Simulation summary

Formula; Space group; System; Method; Ambipolar mobility [cm²/(V s)]
TiO2; #59; carriers: both; PBEsol, with HSE06's band energies; 20
Bi2O2S; #58; -; PBEsol, with HSE06's band energies; 33
BeTe; F-43m; carriers: both; PBEsol, with HSE06's band energies; 490